DFT results

La8Ag2Al(1 1 0) surface (space group C2/m), 9.8 Å thick / r2SCAN+SOC / work function Φ: 2.7 eV